| Compound | Symmetry | Case | Theory | Total carbon spin population [electrons] | Total rhodium spin population [electrons] | Total silicon spin population [electrons] |
|---|---|---|---|---|---|---|
| 4H-SiC | P63mc | Rh on Si's site, 4H polytype, charge 0, spin 1/2, on the hexagonal site of Si, about Cs symmetry | r2SCAN on HSE06 geometries | 0.44 | 0.40 | 0.16 |